DFT results

compound; space group; case; theory; remark; density of electronic states g(E) within roughly 0.4 eV on either side of the Fermi level [states/eV per atom]
Ba₃Nb₂O₉Sc; #164; Sc_Nb×, simulation box of 45 atoms; r²SCAN+SOC; doubtful: the average over energy may be far from the value at the Fermi level itself, and can even change the other way; 0.151
C₂GeHf₄Zn; #187; Sc_Hf (site 2 of 2), on 1 of 16 sublattice sites; r²SCAN+D3(BJ); -; 0.395
Cu₉GeZn₂; #123; Vac_Ge×, simulation box of 48 atoms; r²SCAN+SOC; -; 0.288
HfZr4Ti2N7; R3m; -; r2SCAN; -; 0.349
CuSiZr; #62; Mn_Cu, on 1 of 8 sublattice sites; HSE06; -; 0.326
C₃Ge₇Si₂; #8; Vac_Si× (site 2 of 2), simulation box of 36 atoms; PBEsol; -; 0.164
Au₄Ba₂MgSi₃; #115; Al_Si (4-fold site), on 1 of 12 sublattice sites; r2SCAN; -; 0.405
C₃OSc₈; #166; -; OFR2; -; 0.635
Au₂Cu₂Sn; #107; Pt_Au (10-fold site), on 1 of 10 sublattice sites; HSE12; -; 0.237
As₃STe₄Y₈; #166; -; vdW-DF-cx; -; 0.385
ordered LuSe₀.₇₅S₀.₂₅; #221; -; BEEF-vdW; -; 0.477
C14 Laves phase BaNa₂; #194; Nᵢ×, simulation box of 36 atoms; r2SCAN; -; 0.761